DFT results

tetragonal Pd in I4/mmm, #139 / r²SCAN / unscreened plasma energy of free electrons: 8.18 eV / least unscreened plasma energy over polarisations: 8.12 eV / lowest plasmon: 7.69 eV / plasmonic quality −ε1/ε2 at 633 nm: 1.2 / sunlight absorbed by an opaque piece: 22 % / daylight through a 10 nm film: 27 % [experiment: Pd (Fm-3m): plasma energy = 6.5 eV (crystalline, Drude fit)]
triclinic K2Al2O(PO4)2 in P-1, #2 / r²SCAN / electrons per atom (filled shells, K 3p): 6.0 / band centre from the valence band top (filled shells, K 3p): -11.17 eV / electrons per atom (filled shells, Al 3p): 0.7 / band centre from the valence band top (filled shells, Al 3p): -4.08 eV / electrons per atom (filled shells, P 3p): 1.1 / band centre from the valence band top (filled shells, P 3p): -5.07 eV
hexagonal ZrN in P6_3/mmc, #194 / r²SCAN / interband ε2 (0.5 eV): 6.9 / interband ε2 (0.75 eV): 6.8 / interband ε2 (1 eV): 6.5 / interband ε2 (1.25 eV): 5.5 / interband ε2 (1.5 eV): 5.1 / interband ε2 (2 eV): 4.7
rhombohedral Zr3C in R-3m, #166 / r²SCAN / calculated band gap: 0.0 eV
monoclinic BaSr2MnCl8 in P2/m, #10 / r2SCAN+U+rVV10 / site moments (Mn): 4.53 μB
tetragonal KMgSb in P4/nmm, #129 / r2SCAN + SOC / valence spin splitting: 0.00 meV / valence spin splitting coefficient α: 0.00 eV Å / conduction spin splitting: 0.00 meV / conduction spin splitting coefficient α: 0.00 eV Å
monoclinic KScSiS4 in P2_1, #4 / r²SCAN / distance to the next valence band: 0.00 eV
monoclinic Ba3CeTh2As6 in C2/m, #12 / r2SCAN+rVV10 / electrons per atom (filled shells, Ba 5p): 6.0 / band centre from the valence band top (filled shells, Ba 5p): -12.73 eV / electrons per atom (filled shells, Ce 5d): 2.2 / electrons per atom (filled shells, Ce 4f): 1.0 / band centre from the valence band top (filled shells, Ce 4f): -0.49 eV / electrons per atom (filled shells, Th 6d): 2.4
orthorhombic YRu2Ga3 in Cmcm, #63 / r²SCAN / field gradient Vzz (Y): -6.68 ×10²¹ V/m² / field gradient's asymmetry (Y): 0.08 / field gradient Vzz (Ru): -7.89 ×10²¹ V/m² / field gradient's asymmetry (Ru): 0.85 / quadrupole coupling size (Ru): 87.8 MHz / highest NQR line (Ru): 23.8 MHz
monoclinic Ca2LaTaO6 in Pc, #7 / r²SCAN / distance to the next valence band: 0.00 eV
monoclinic Sr8AsN4 in C2/m, #12 / r2SCAN+rVV10 / magnetisation: 0.019 T / spin polarisation at Fermi level: 23 %
V5Rh6Ga in Immm / r²SCAN / electrons per atom (filled shells, Ga 4p): 2.4 / band centre from the Fermi level (filled shells, Ga 4p): -3.90 eV
La3YS6 in R-3 / r2SCAN+rVV10 / electron mass (in the ab plane): 3.2 m_e / electron mass (along c): 2.3 m_e
tetragonal Pt2Ge in I4/mmm, #139 / r²SCAN / electrons per atom (filled shells, Pt 5d): 9.0 / band centre from the Fermi level (filled shells, Pt 5d): -3.75 eV / electrons per atom (filled shells, Ge 4s): 1.4 / band centre from the Fermi level (filled shells, Ge 4s): -10.18 eV / electrons per atom (filled shells, Ge 4p): 2.8 / band centre from the Fermi level (filled shells, Ge 4p): -5.19 eV
monoclinic NiPtGa6 in C2/m, #12 / r²SCAN / permittivity at 633 nm (ε1): -12 / permittivity at 633 nm (ε2): 21
triclinic C11H14ClNO3S in P-1, #2 / r2SCAN+rVV10 / mean Bader basin volume (C): 9.4 Å³ / mean Bader basin volume (H): 6.3 Å³ / mean Bader basin volume (O): 17.9 Å³ / mean Bader basin volume (N): 13.0 Å³ / mean Bader basin volume (S): 5.5 Å³ / mean Bader basin volume (Cl): 30.9 Å³